Task: estimate the transition-state theory on RPBE//r2SCAN+rVV10 result for the etch step (*O)3Si(OH) + H2O(g) + H2O(g) → (*O)2Si(OH)2 + *OH + H2O(g) (H2O breaking the Si-O back bond, with a second H2O as the proton's relay) on amorphous SiO2 with 4.1 OH per nm² (at a site where one Si atom starts bonded to O at 1.59, O at 1.61, O at 1.64, O at 1.65 Å, 1.45 nm² cell) (remark: r2SCAN+rVV10 missed its lab check on barriers; a higher saddle may lie on the way; one patch of a glass that a learned potential made; one site of one small amorphous model; the surface is metastable, as it has a lower form).
Answer: log10 of the rate constant of crossing the barrier in s⁻¹ (from the adsorbed state, 25 °C) -17.2, log10 of the rate constant of crossing the barrier in s⁻¹ (from the adsorbed state, 250 °C) -5.0 and log10 of the rate constant of crossing the barrier in s⁻¹ (from the adsorbed state, 600 °C) 1.4

Task: estimate the transition-state theory on HSE06-D3(BJ)//r2SCAN+rVV10 result for the reaction SiH3Cl(g) → SiH3* + Cl* (dissociative adsorption; SiH3 goes to the Ge atom and Cl to the Si atom) at the two atoms of one dimer (bare Si and bare Ge) on H-terminated Si(001)-(2×1) except at the reaction site (2.36 nm² surface cell) (remark: r2SCAN+rVV10 missed its lab check on barriers).
Answer: log10 of the rate constant of crossing the barrier in s⁻¹ (from the adsorbed state, 800 °C) 11.0 and log10 of the rate constant of crossing the barrier in s⁻¹ (from the adsorbed state, 1000 °C) 11.1

Q: What does transition-state theory on RPBE//r2SCAN+rVV10 give for the reaction H* + H* → H2(g) (recombinative desorption) at facing atoms of two dimer rows (Si-H and Si-H) on Si(001) 2×1 surface without co-adsorbates (2.36 nm² surface cell) (remark: r2SCAN+rVV10 missed its lab check on barriers; a bare dimer is flat rather than buckled in some state; a spin crossing wasn't calculated; a state with two lone dangling bonds may have a lower, spin-polarized form; its electronic state is in doubt)?
A: The log10 of the rate constant of crossing the barrier in s⁻¹ (400 °C) is -3.4, the log10 of the rate constant of crossing the barrier in s⁻¹ (600 °C) is 0.5, the log10 of the rate constant of crossing the barrier in s⁻¹ (800 °C) is 2.9 and the log10 of the rate constant of crossing the barrier in s⁻¹ (1000 °C) is 4.6.